With OFR2, we obtain for Ru₂TiAl (Pmma) a mass density of 8.38 g/cc and a N(E_F) of 0.59 per eV per atom.

Calculations on GdAg4Cu4In3Ga4TeSe15 (P1) with r²SCAN+rVV10 yield a mass density of 5.87 g/cc, an E_compound − E_competing phases of 51 meV/atom and a cohesive energy of 3.59 eV/atom.

Calculations on MgGa₃GeN₅ (Cmc2₁) with r²SCAN yield a mass density of 5.42 g/cc, an E_compound − E_competing phases of 32 meV/atom and a cohesive energy of 4.46 eV/atom.

With r²SCAN, we obtain for CuPS (Pbcn) a mass density of 4.06 g/cc, an E_compound − E_competing phases of 2 meV/atom and a cohesive energy of 3.71 eV/atom.

Calculations on MoTe2 (P-62c) with r²SCAN+D4 yield a mass density of 7.16 g/cc and an E_compound − E_competing phases of 17 meV/atom. Measurements on MoTe2 (P63/mmc) find a density of 7.7 g/cm³.

With r²SCAN, we obtain for Al₁₇O₂₄(AsO₄) (R3) a mass density of 3.77 g/cc, an E_compound − E_competing phases of 44 meV/atom and a cohesive energy of 6.24 eV/atom.

Calculations on AuAlSi (F-43m) with r²SCAN yield a mass density of 7.89 g/cc, a cohesive energy of 4.02 eV/atom and a N(E_F) of 0.20 per eV per atom.

With r²SCAN+rVV10, we obtain for CaAgSF (Pcca) a mass density of 4.87 g/cc.

With r²SCAN, we obtain for LiSr₂Mg₂GaN₄ (C2/m) a mass density of 4.34 g/cc, an E_compound − E_competing phases of 28 meV/atom and a cohesive energy of 3.85 eV/atom.

With r²SCAN+rVV10, we obtain for Ce2MnN3 (Immm) a mass density of 7.68 g/cc, an E_compound − E_competing phases of -109 meV/atom, a cohesive energy of 5.97 eV/atom and a N(E_F) of 0.68 per eV per atom.

With r²SCAN+U, we obtain for paramontroseite vanadium(IV) oxide (Pnma) a mass density of 4.27 g/cc and an E_compound − E_competing phases of 55 meV/atom. As measured, it has a density of 4 g/cm³ (paramontroseite, orthorhombic).

With LAK, we obtain for Be11Al2Si11P24 (P1) a mass density of 2.42 g/cc and an E_compound − E_competing phases of 26 meV/atom.